Calculations on MgCoSb (P4/nmm) with r²SCAN + spin-orbit coupling yield a m_orb(Co) for M ∥ a of 0.055 μ_B.
Calculations on Au2LaGeSi (I4mm) with r²SCAN yield an Au NQCC (absolute value) of 132 MHz and a frequency of the uppermost Au NQR line of 70.7 MHz.
With r²SCAN+rVV10, we obtain for NpTm2Rb2S6 (C2/m) a Np-site m_spin magnitude (incl. SOC, excl. 4f moments) of 2.77 μ_B.
With r²SCAN+rVV10 with HSE06 band edges, we obtain for orthorhombic NbB (111)/orthorhombic FeSe2 (010) (remark: this method failed a lab check: a barrier's change between two metals on one substrate) an n-SBH of 0.82 eV and a p-SBH of 0.73 eV.
With r²SCAN + spin-orbit coupling, we obtain for CaLa2Te4 (I-42d) an intrinsic Seebeck coefficient at 600 K with DOS scattering of 33 μV/K.
With r²SCAN+U, we obtain for Li2EuGeSeS3 (Cm) a Néel transition temperature of 5.2 K, a mean-field ordering temperature of 7.1 K, a Curie–Weiss θ of -7.9 K, a magnon bandwidth of 0.55 meV, a maximum magnon velocity of 0.35 km/s and a min. magnon speed of 0.22 km/s.
Calculations on GaScBa2S5 (Cmc21) with r²SCAN+rVV10 yield an RMS atomic displacement (Ba, a axis, 298 K) of 0.085 angstrom, a b-axis RMS displacement of Ba at 298 K of 0.108 angstrom, a r.m.s. amplitude of thermal vibration of Ba along the c-axis at T = 298 K of 0.106 angstrom, an RMS atomic displacement (Sc, a axis, 298 K) of 0.086 angstrom, a b-axis RMS displacement of Sc at 298 K of 0.095 angstrom and a r.m.s. amplitude of thermal vibration of Sc along the c-axis at T = 298 K of 0.094 angstrom.
With r²SCAN, we obtain for IrSrGe (P213) an Ir NQCC (absolute value) of 404 MHz and a frequency of the uppermost Ir NQR line of 202 MHz.
With r²SCAN + spin-orbit coupling, we obtain for conduction electrons in As8Te9 (R-3m) (remark: The undoped crystal's own electrons and holes change the coefficient by 10 μV/K or more up to 10¹⁹ per cm³ at 300 K, up to 10²⁰ at 600 K and up to 10²⁰ at 900 K, and the second set's often at heavier doping and lower temperature too. Those values hang on the overlap, and on giving electrons and holes the same relaxation time. r2SCAN can close a real gap. HSE06 gives these bands no gap) a Seebeck coefficient α for a doping density of 1e+18/cm³ at 600 K of -21 μV/K.
With r²SCAN, we obtain for AuPd2 (C2/c) an incompressibility of 170 GPa.
Calculations on tetragonal Bi2O2Se (101) on cubic Si (111) with r²SCAN+rVV10 yield a work of separation W_sep of 1.60 J/m^2.
Calculations on the 197Au Mössbauer spectrum of Y3MgAgAu2In2 (Amm2) with r²SCAN yield a QS(Au) of 2.49 mm/s, an EFG tensor eigenvalue V_zz for Au of 22.6 ×10²¹ V/m² and a η of the EFG at Au of 0.48.